{"compound": "GaSbSe2Te", "space_group": "P3m1, No. 156", "method": "r²SCAN+D3(BJ)", "formation energy [eV/atom]": -0.32}